| crystal | symmetry | system | functional | remark | result |
|---|---|---|---|---|---|
| tetragonal Ta2Si | I4/mcm | 0.2 atomic percent excess silicon | r2SCAN + dilute-defect thermodynamics | this method missed its lab check on diffusion in compounds; a lower path may exist | apparent c-axis diffusion activation energy at 300 °C, Si antisite–vacancy complex mechanism, formation plus migration 4.45 eV |
| orthorhombic ZrSi2 | Cmcm | 0.2 atomic percent excess silicon | PBEsol + dilute-defect thermodynamics | the same calculation in r2SCAN missed its lab check on diffusion in compounds; a lower path may exist | effective activation energy for diffusion along b via the Si antisite-vacancy pair at 300 °C (formation + migration) 5.34 eV; effective activation energy for diffusion along b via the Zr antisite-vacancy pair at 300 °C (formation + migration) 9.13 eV; apparent activation energy for b-axis diffusion at 300 °C, Zr interstitial mechanism, formation plus migration 11.44 eV |